Calculated properties

- amorphous InGaZnO4, Zn atom (bonded to 4 O; 2.37 Å from the defect) at an O vacancy holding two H (charge +2; as one H on metal and a hydroxyl; the missing O was bonded to 1 In, 1 Ga and 1 Zn; nearest metals Ga at 1.8 Å, In at 2.4 Å, Zn at 2.5 Å, Zn at 3.0 Å and Ga at 3.6 Å): r²SCAN (remark: such values missed their lab check; a learned potential made the glass; the sign means little, as η is near 1) ⁶⁷Zn quadrupolar coupling constant C_Q -41.3 MHz, η (EFG) 0.96
- NiSi [#62], defect complex of Al_Si with off-centre O_Ni, MnP type structure, 96-site supercell, 1.85 Å apart, on lattice sites 2.31 Å apart, sharing no host neighbours, O beside 2 Si: r²SCAN relaxation volume difference ΔΩ_rel (pair minus sum of isolated defects) -0.8 Å³, largest shift in position of any host atom 0.31 Å, QTAIM atomic charge q(Al) 1.99 e, minimum Al-Ni distance 2.36 Å, Al off-site displacement 0.29 Å, QTAIM atomic charge q(O) -1.74 e
- Mo(N(CH3)2)4 + SiH4 → Mo(N(CH3)2)3(SiH3) + HN(CH3)2 (silylation, gas phase): ωB97X-D3(BJ) length of the newly formed H–N bond in the second product 1.01 Å, Mayer bond index for the H-N bond formed in the second product 0.98
- 4H-SiC, complex formed by a Ti atom occupying a Si lattice site and a C vacancy, on the hexagonal site of C and the quasi-cubic site of Si, net spin 0 μB at charge 0 and 1 μB at charge -1: HISS (remark: the spin is unsure; a lower electronic state was found; such values missed their lab check) structural relaxation energy of the q = 0 state from the atomic positions of the q = -1 state 0.52 eV, Huang–Rhys factor in charge state 0, starting from the geometry of charge state -1 10, energy of the effective phonon mode at charge 0, 1D configuration coordinate for the 0/-1 transition 45 meV, structural relaxation energy of the q = -1 state from the atomic positions of the q = 0 state 0.52 eV, Huang–Rhys factor in charge state -1, starting from the geometry of charge state 0 9.9, energy of the effective phonon mode at charge -1, 1D configuration coordinate for the 0/-1 transition 47 meV
- aqueous cleavage of the Si-C bond of Si(OH)3-CH=CH2 (a cluster model of a low-k film, as made or after a plasma) by HF, 3 further explicit waters, etchant at 1 mol/L, associative path: PBE0-D3(BJ)/SMD//B3LYP-D4 (remark: this method missed its lab check) free energy of activation ΔG_act (25 °C, max. rise from reactants or any prior minimum) 130.1 kJ/mol, log10 of the pseudo-first-order Eyring rate constant per bond in s⁻¹ at 25 °C and 1 mol/L etchant -10.0
- gaseous FeF2(CO)4, name: tetracarbonyldifluoroiron: r2SCAN-D4//ωB97X-D3(BJ) (remark: a ground state's spin is unsure) electronic energy of the S = 2 state with respect to the S = 0 state 1.30 eV
- gas-phase insertion reaction of SiH2 with InF3 giving In(SiH2F)F2: ωB97X-D3(BJ) r(In···F) in the product (cleaved bond) 3.39 Å, Mayer bond order between the formerly bonded In and F atoms in the product 0.00, length of the new indium–silicon bond in the reaction product 2.53 Å, Mayer bond order between the newly bonded In and Si atoms in the product 0.93, length of the new silicon–fluorine bond in the reaction product 1.60 Å, Mayer bond order between the newly bonded Si and F atoms in the product 1.09
- FeCl2(10-14), reaction Fe* + PMe3(g) → Fe(PMe3)* at a top Fe atom (originally bonded to 5 Cl), 1.50 nm² cell: rev-vdW-DF2//r2SCAN+rVV10 (remark: not checked against measurements; its electronic state is in doubt) ligand uptake energy (negative = exothermic) -1.22 eV
- Zn and Hf co-doped wurtzite AlN (8.33% and 8.33% of cation sites, respectively), (0001) film at -1% biaxial strain, one quasi-random Al40Zn4Hf4N48 cell, single domain: DFT-LDA (remark: the same calculation in r2SCAN+rVV10 missed its lab check) substrate-clamped piezoelectric constant d33,f in the out-of-plane direction 5.11 pm/V
- gas-phase dissociative electron attachment e⁻ + iPrCp → C8H10 (SMILES CC(C)C1=CC=C[C]1) + H⁻, parent molecule: isopropylcyclopentadienyl radical: r2SCAN-D4//ωB97X-D3(BJ) (remark: not checked against measurements) thermodynamic energy threshold E_thr at 0 K 3.99 eV
- vaporization of 1/2 Nb2Br10(s) as NbBr5(g), molecular crystal, space group P-1, 1 formula unit per primitive cell: rev-vdW-DF2 (remark: this method missed its lab check on differences between like compounds; probably too high, as the crystal has no thermal expansion or disorder) entropy change from crystal to vapour at 298 K and a pressure of 1 bar 193 J/(mol K)
- a-InGaZnO (In:Ga:Zn = 2:1:1), In atom (neighbours O at 2.14, 2.15, 2.17, 2.17 and 2.45 Å; nearest metal Ga at 3.16 Å; 2.24 Å from the defect) at an O vacancy (charge +1; the missing O was bonded to 3 In and 1 Zn; nearest metals In at 2.1 Å, Zn at 2.2 Å, In at 2.2 Å, In at 2.6 Å and Ga at 3.3 Å): LAK on r2SCAN geometries (remark: a learned potential made the glass; it may ionize in a larger cell; this form is never the stable one in HSE06) local s spin magnetization inside the PAW sphere 0.045 electrons, p-projected spin density integrated over the atomic PAW sphere 0.022 electrons, d-orbital spin population in the atom's PAW sphere 0.004 electrons
- a-InGaZnO (In:Ga:Zn = 1:4:1), O atom (bonded to 1 Ga and 2 Zn; 2.63 Å from the defect) at an O vacancy holding one H (charge -1; as H on metal; the missing O was bonded to 1 In and 2 Ga; nearest metals Ga at 1.5 Å, In at 1.6 Å, Ga at 2.3 Å, Ga at 3.3 Å and Zn at 3.6 Å): r²SCAN (remark: such values missed their lab check; a learned potential made the glass; metals trap two of the electrons, and in HSE06 such forms are almost never as stable as charge +1) ¹⁷O C_Q 5.86 MHz, η (EFG) 0.41
- bare W(110), F atom (in C4F3; bonded to C; one of 3 alike) of reacted hexafluorobutadiene (split into 3 × F (on W) and C4F3 (on W)), coverage 0.88 per nm²: r2SCAN+rVV10 (remark: other products may be lower) bonded F–C distance 1.37 Å, z coordinate relative to the highest non-hydrogen atom of the slab without adsorbate 2.7 Å
- baddeleyite (ZrO2), As atom occupying an O lattice site, charge 0, spin 1/2, on the O site with 3 Zr at a mean 2.09 Å, about C1 symmetry, nucleus: O with 3 Zr at 2.03 to 2.29 Å, 2.62 Å from the atom with the most spin: HSE (remark: this charge is never the stable one) smallest-magnitude principal value of the ¹⁷O hyperfine tensor -9.73 MHz, intermediate-magnitude principal value of the ¹⁷O hyperfine tensor -9.91 MHz, oxygen-17 hyperfine interaction tensor eigenvalue farthest from zero -45.0 MHz, core spin-polarisation contribution to A_iso(¹⁷O) 9.80 MHz
- wurtzite Al0.75Sc0.25N with Y on 16.7% of the cation sites, (0001) film at +2% biaxial strain, one quasi-random Al28Sc12Y8N48 cell: r2SCAN+rVV10 (remark: not checked against measurements) lattice constant a 3.419 Å, cell length c 4.921 Å
- the reaction CH3C(CH2)CH3* → CH3CCH3* + CH2* on Si-terminated tetragonal WSi2(112): rev-vdW-DF2 (remark: not checked against measurements; the surface itself rearranges) reaction energy relative to isolated adsorbed species, without coadsorbate interactions 0.33 eV
- clean Rh(111), Se atom (bonded to 3 Rh of the surface) of reacted H2Se (split into Se (on Rh) and 2 × H (on Rh)), coverage 1.01 per nm²: RPBE ΔSCF on r2SCAN+rVV10 geometries (remark: not checked against measurements; other products may be lower) selenium 3d5/2 core-electron binding energy shift (ΔCEBE) from Se bonded to 2 H in gaseous H2Se, after addition of the work function of the surface without adsorbate -3.31 eV
- Sn_Ga point defect close to the interface of amorphous SiO2 on amorphous InGaZnO4, 0.2 Å into the amorphous InGaZnO4 from interface 1: HISS (remark: one site in one model; shallow levels aren't counted) stable charge q between the valence and conduction band edges of a-InGaZnO4 1 e
- I elimination from adsorbed cyclo[CH(SiI3)CHCHCHCH] to adsorbed cyclo[CH(SiI2)CHCHCHCH] plus adsorbed I on the Si-terminated NiSi2(111) surface: rev-vdW-DF2 Si–I distance in the transition state, breaking bond 3.22 Å, magnitude of the imaginary frequency at the transition state in the rigid-slab approximation 24 cm-1, net Bader charge of the adsorbate at the transition state -1.34 e, E_ZPE(TS) − E_ZPE(IS) -0.04 eV
- gaseous Ta(NtBu)(NEt2)3, name: (tert-butylimido)tris(diethylamido)tantalum (TBTDET): ωB97M-V//ωB97X-D3(BJ) nitrogen 2p content of the orbital vacated by vertical electron removal 78 %, hydrogen 1s content of the orbital vacated by vertical electron removal 10 %, carbon 2p content of the orbital vacated by vertical electron removal 8 %, RMS radius of the vertically ionized orbital 2.5 Å
- c-BN, O atom occupying a N lattice site: DD-RSH-CAM (remark: a lower state may be missing; this method missed its lab check) ε(+/−) − Ev 5.88 eV, Ec − ε(+/−) 0.67 eV
- reactant complex of the gas-phase abstraction Mo((CH3)3CN)2(N(CH3)2)2 + H → Mo(CH3C(CH2)(CH3)N)((CH3)3CN)(N(CH3)2)2 + H2, doublet: ωB97X-D3(BJ) C-H internuclear distance for the bond broken in going from reactants to products 1.10 Å, C-H Mayer bond order (bond broken by the reaction) 0.96, H–H distance (bond formed in the reaction) 3.23 Å, bond order (Mayer) of the H-H bond created by the reaction 0.00
- H-terminated Si(100)-(2×1), one H per surface dimer atom, reaction TiBr4 → TiBr3* + Br* (opening one of the surface's Si-Si bonds), 1.18 nm² cell, gas at 10 Pa: transition-state theory on HSE06-D3(BJ)//r2SCAN+rVV10 (remark: r2SCAN+rVV10 missed its lab check on sticking probabilities; with estimated vibrations) log10 of the first-order rate constant for reaction of the adsorbed species, in s⁻¹, at 250 °C -0.2